crystal	symmetry	case	method	result
MoCoNi2	-	slab cut parallel to the (001) plane, film thickness ca. 8 Å, {0001} surface in the underlying hexagonal setting	PBEsol	lattice constant a 4.949 Å; lattice constant b 8.820 Å; mean distance to the nearest neighbour 2.428 Å; height between the outermost atoms 6.137 Å
tetragonal RuPtNi3Al5	P4mm	Zn replacing Al (site 2 of 5), 1 out of 20	r²SCAN	lattice constant a 2.973 Å; lattice constant c 14.26 Å; mean distance from the doped site to its 14 nearest neighbours 2.689 Å; change in volume per atom -0.049 %